Simulation summary

crystal & symmetry & case & method & result \\
\hline
Cd6S2SeTe3 & #156 & biaxially strained by -2.4% in the (10-10) plane, cell otherwise fixed & HSE & mean nearest-neighbour distance 2.624 Å; shortest Te nearest-neighbour distance 2.745 Å; maximum distance from Te to its first-shell neighbors 2.788 Å \\
AgCo4 & #166 & at the lattice parameters of Co4Cu & GGA-PBEsol & mean nearest-neighbour distance 2.365 Å; average nearest-neighbor distance at the 12-coordinate Ag site 2.548 Å \\
Sn3STe2 & C2/m & on the lattice of Ge3STe2 & r²SCAN & mean nearest-neighbour distance 2.927 Å; mean distance between the Sn site and its first-shell neighbors 2.980 Å \\
GaVGe & #151 & at the lattice parameters of VSiGe & GGA-PBEsol & mean nearest-neighbour distance 2.525 Å; average nearest-neighbor distance at the 10-coordinate Ga site 2.622 Å \\